First-principles data

Task: estimate the SG4 result for the AgAlGa2La(100) surface in I-4m2, tetragonal (4.3 Å thick).
Answer: N(E) within ~0.2 eV of EF 0.601 states/eV per atom